Calculated properties

Q: What does r2SCAN with spin–orbit coupling give for BaZn$_2$As$_2$ (space group P$\bar{3}$m1)?
A: The energy separation between the VBM and the split-off band is 0.29 eV, the spin-splitting energy ΔE (VB) is 0.00 meV, the k-linear spin-splitting coefficient of the valence band is 0.00 eV Å, the conduction-band spin splitting Δ$_c$ is 0.00 meV and the conduction-band spin-splitting coefficient α is 0.00 eV Å.

Task: estimate the r²SCAN result for BaNi$_6$Ga$_4$ (space group P$\bar{6}$m2).
Answer: ħω_p 3.21 eV, square root of the mean-square Fermi velocity 3.01 ×10⁵ m/s, resistivity–mean free path product (ρλ) 17.4 ×10⁻¹⁶ Ω m², smallest principal plasma frequency 3.19 eV, highest plasma frequency ω$_p$ in any direction 3.24 eV and resistivity × MFP along the best axis 15.8 ×10⁻¹⁶ Ω m²

Task: estimate the r²SCAN result for Ba3ZnON2 (space group P4/mmm).
Answer: K$_0$ 64 GPa

Task: estimate the r²SCAN result for Nb$_{15}$Mo (space group Cmmm).
Answer: ħω_p (intraband, unscreened) 7.21 eV, minimum unscreened plasma energy over polarizations 6.66 eV, lowest bulk plasmon energy 10.71 eV, −Re(ε)/Im(ε) at a wavelength of 633 nm 0.12, absorptance averaged over the solar spectrum in the opaque limit 31 % and fraction of daylight transmitted by a 10-nm-thick film 20 %

Q: What does r²SCAN give for CaRhZn11 (space group C2/m)?
A: The average atomic basin volume of calcium from Bader analysis is 13.6 Å³, the average atomic basin volume of rhodium from Bader analysis is 18.9 Å³ and the average atomic basin volume of zinc from Bader analysis is 15.2 Å³.

Task: estimate the r2SCAN+rVV10 result for Ba2NpS6 (space group P42/nmc).
Answer: Np magnetic moment 2.92 μB

Task: estimate the r2SCAN+U result for KMg$_2$MoF$_8$ (space group C2/m).
Answer: conduction-band density-of-states effective mass 0.37 m_e, effective density of states in the conduction band at 300 K 5.7e+18 per cm³, CB1–CB2 separation within the CBM spin channel 0.63 eV, energy separation to the opposite-spin conduction band minimum 0.12 eV, m$_{dh}$* 28 m_e and N$_V$ (300 K) 3.7e+21 per cm³

Q: What does r²SCAN give for BaYInO$_4$ (space group P2$_1$/c)?
A: The K$_0$ is 126 GPa.

Task: estimate the r2SCAN+rVV10 result for IrTe$_2$S$_6$ (space group C2/m).
Answer: volume 23 Å3/atom

Q: What does r²SCAN give for Ca$_2$IrIn$_3$ (space group P6$_3$/mmc) (remark: metallic, and in good metals electrons carry most of the heat)?
A: The K/μ is 1.67, the longitudinal sound velocity v$_L$ is 4.20 km/s, the v$_t$ is 2.42 km/s, the v$_m$ is 2.69 km/s, the T$_{Debye}$ is 281 K and the minimum lattice thermal conductivity is 0.62 W/m·K.

Task: estimate the r²SCAN result for YAuGa$_4$ (space group Cmcm).
Answer: Y-4d N(E$_F$) per eV per Y atom 0.48, Au-5d N(E$_F$) per eV per Au atom 0.095, Ga-4s N(E$_F$) per eV per Ga atom 0.095 and Ga-4p N(E$_F$) per eV per Ga atom 0.21

Task: estimate the r2SCAN+rVV10 result for Sr$_2$Pt$_3$AgBi$_4$ (space group P$\bar{4}$m2).
Answer: volumetric mass density 11 g/cc

Q: What does r²SCAN give for Nb$_3$V$_3$Rh$_2$ (space group Pmm2)?
A: The ħω_p (intraband, unscreened) is 3.60 eV, the minimum unscreened plasma energy over polarizations is 3.40 eV, the lowest bulk plasmon energy is 10.84 eV, the −Re(ε)/Im(ε) at a wavelength of 633 nm is 0.23, the absorptance averaged over the solar spectrum in the opaque limit is 32 % and the fraction of daylight transmitted by a 10-nm-thick film is 11 %.

Task: estimate the r²SCAN result for La$_3$Ni$_2$Zn$_7$ (space group R$\bar{3}$m).
Answer: reflectivity (450 nm) 60 %, reflectivity (550 nm) 64 %, reflectivity (633 nm) 62 % and reflectivity (650 nm) 62 %

Task: estimate the r2SCAN shifted to the HSE06 gap with spin–orbit coupling result for YbHAt (space group P4/nmm).
Answer: n(E ⊥ c) at 589 nm 3.11 and refractive index n in the crystallographic c direction at λ = 589 nm 2.90

Q: What does r²SCAN give for ZrTiPt (space group Imma)?
A: The log-log slope of magnetic moment versus volume is 2.43 and the bulk modulus is 169 GPa.